r2SCAN + SOC gives conduction-band electrons in In2GeS4 in Pnma, #62 (remark: The undoped crystal's own electrons and holes change the coefficient by 10 μV/K or more up to 10¹⁸ per cm³ at 900 K, and the second set's often at heavier doping and lower temperature too. Those values hang on the gap, and on giving electrons and holes the same relaxation time. r2SCAN usually makes a gap too narrow. HSE06 gives these bands a gap of 1.30 eV) a maximum power factor per unit relaxation time (PF/τ) for Seebeck magnitudes ≥ 100 μV/K at 300 K of 2.3 ×10¹⁰ W/(m K² s), a maximum power factor per unit relaxation time (PF/τ) for Seebeck magnitudes ≥ 100 μV/K at 600 K of 6.2 ×10¹⁰ W/(m K² s) and a maximum power factor per unit relaxation time (PF/τ) for Seebeck magnitudes ≥ 100 μV/K at 900 K of 13 ×10¹⁰ W/(m K² s). r2SCAN + SOC gives hole-type charge carriers in K2Na4Be2O5 in P4_2/mnm, #136 (remark: The holes are so heavy that they may hop rather than move in bands, which the calculation assumes) a peak τ-scaled power factor σS²/τ at 300 K of 14 ×10¹⁰ W/(m K² s), a peak τ-scaled power factor σS²/τ at 600 K of 12 ×10¹⁰ W/(m K² s) and a peak τ-scaled power factor σS²/τ at 900 K of 9.5 ×10¹⁰ W/(m K² s).